First-principles data

rev-vdW-DF2//r2SCAN+rVV10 predicts that the reaction EtOH → C2H5O* + H* (by C-H scission; EtOH = ethanol) on bare Co(0001) (0.84 nm² cell) (remark: r2SCAN+rVV10 missed its lab check on barriers) has an ETS − EIS, with the adsorbed state as initial state (IS) of 0.84 eV and an ETS − E(separated reactants) of 0.21 eV.
transition-state theory with Eckart tunneling on r2SCAN-D4//ωB97X-D3(BJ) predicts that the gas-phase reaction MoF6 + C6H5OH → Mo(OC6H5)F5 + HF (second reactant: a molecular model of a phenolic hydroxyl; surface modeled: an oxidised carbon mask, or a resist) (remark: not checked against measurements) has a log₁₀[k∞(100 °C)/(cm³ molec⁻¹ s⁻¹)] of -21.2, a log₁₀[k∞(200 °C)/(cm³ molec⁻¹ s⁻¹)] of -19.9, a log₁₀[k∞(300 °C)/(cm³ molec⁻¹ s⁻¹)] of -19.1 and a log₁₀[k∞(400 °C)/(cm³ molec⁻¹ s⁻¹)] of -18.5.
HSE06 ΔSCF on r2SCAN geometries gives an Al atom occupying a Ga lattice site in wurtzite GaN (charge 0, atom: Ga with 4 N at 1.95 Å, 3.2 Å from the defect) (remark: such values missed their lab check, which had only other elements) an EB(Ga 2p) − EB(Ga 2p, perfect crystal) of 0.02 eV.
rev-vdW-DF2 predicts that the reaction AlBrI* → AlI* + Br* on Al/Sc-terminated Al3Sc(111) (remark: this method puts whole depositions too far uphill) has a reaction energy at infinite separation of the adsorbed species of -0.12 eV.
transition-state theory on optB88-vdW//r2SCAN+rVV10 predicts that the reaction O-H* + MoO2Cl2 → O-MoOCl2(OH)* at a full inhibitor layer of ethanol (bound by EtOH + OH* → C2H5O* + H2O; 4.7 per nm²), less one molecule per cell, on amorphous Ta2O5 with 4.7 OH per nm² (1.27 nm² cell, gas at 10 Pa) (remark: not checked against measurements; one patch of a glass that a learned potential made; the product can fall back, so it assumes a further step that takes 1 s; the slab has a lower form; with estimated vibrations) has a log10(r_net / s⁻¹) per site at 250 °C, competing reactions neglected of -7.6, a log10(r_net / s⁻¹) per site at 400 °C, competing reactions neglected of -9.0 and a log10(r_net / s⁻¹) per site at 550 °C, competing reactions neglected of -9.8.
optB86b-vdW on r2SCAN geometries gives Ag at an interstitial site in Ti (P6_3/mmc, hexagonal) (remark: not checked against measurements; it pushes an atom of Ti off its site) an impurity formation energy of Ag with μ_Ag = E_bulk(Ag) of 2.57 eV.
optB88-vdW//rev-vdW-DF2 predicts that the surface reaction CH3Br(ads) → CH3(ads) + Br(ads) on C49-TiSi2(021) with Si termination (lattice parameters a < c < b) (remark: not checked against measurements) has a reaction energy at infinite separation of the adsorbed species of -2.17 eV.
ωB97M-V//ωB97X-D3(BJ) gives gaseous NiCp(allyl) (name: (allyl)(cyclopentadienyl)nickel) (remark: not checked against measurements) an adiabatic ionisation potential (AIP) for forming the rearranged cation of 6.75 eV and an adiabatic electron affinity (AEA) of 0.48 eV.
r2SCAN+rVV10 predicts that the reaction MoO2Br2 → MoOBr2* + O* on bare Mo(110) slab (supercell area of 1.12 nm²) (remark: this method missed its lab check on barriers; a higher saddle may lie on the way; a structure isn't fully relaxed; an unconfirmed saddle) has an ETS − E(separated reactants) of -5.58 eV.
PBE0-D3(BJ)//ωB97X-D3(BJ) gives the gas-phase dissociative electron attachment e⁻ + CrO2Me2 → CrO2Me⁻ + CH3 (remark: not checked against measurements; the double hybrid and the other functionals disagree) a thermochemical threshold at 0 K of -0.61 eV.
ωB97M(2)//PBE0-D3(BJ) gives the gas-phase reaction Fe(C6H6)(dmbd) → Fe(C6H6) + dmbd (dmbd: 2,3-dimethylbutadiene) (remark: not checked against measurements; the functionals disagree widely; far from the other functionals) a bond dissociation energy at 298 K (as an enthalpy) of 417.3 kJ/mol.
DFT (LDA) predicts that HfO2 with the monoclinic P21/c crystal structure (εxx = εyy = +1% referred to the polar phase's (011) plane, this phase's own lowest-energy orientation) (remark: not checked against measurements) has an energy referenced to the polar Pca21 film of 77.1 meV per formula unit.
harmonic transition-state theory on rev-vdW-DF2 gives the reaction SiH3CH2CHCH2* → CH2CHCH2* + SiH3* on Si-terminated PtSi(011) (axes b < a < c) (remark: this method missed its lab check on barriers) a log₁₀ of the forward rate constant kf (s⁻¹) at 200 °C of 2.3, a log₁₀ of the forward rate constant kf (s⁻¹) at 300 °C of 4.2, a log₁₀ of the forward rate constant kf (s⁻¹) at 400 °C of 5.6, a log10 of the backward rate constant in site⁻¹ s⁻¹ at 300 °C and unit coverages of -0.9 and a log10 of the reactive sticking probability at 300 °C of -0.2.
rev-vdW-DF2 predicts that NH adsorbed on Si-terminated tetragonal MoSi2(112) has a d_min(N–Si), adsorbate N to surface Si of 1.79 Å, a d_min(N–Mo), adsorbate N to surface Mo of 2.27 Å and a nitrogen–hydrogen bond length in the adsorbate of 1.02 Å.
ωB97M-V//ωB97X-D3(BJ) predicts that gaseous BrF2 (name: bromine difluoride) (remark: not checked against measurements) has an IP_vert of 12.07 eV, an adiabatic IP of 10.49 eV, a vertical electron affinity EA_v of 3.62 eV, an adiabatic electron affinity (AEA) of 4.51 eV and a vertical detachment energy (VDE) of the anion of 4.83 eV.
r2SCAN+rVV10//rev-vdW-DF2 gives CH3CH2CH2 surface species on an Al3Ti(110) slab with aluminum termination (remark: the same calculation in rev-vdW-DF2 missed its lab check) a ΔE_form (ref. CH4(g) and H2(g)) of 2.01 eV.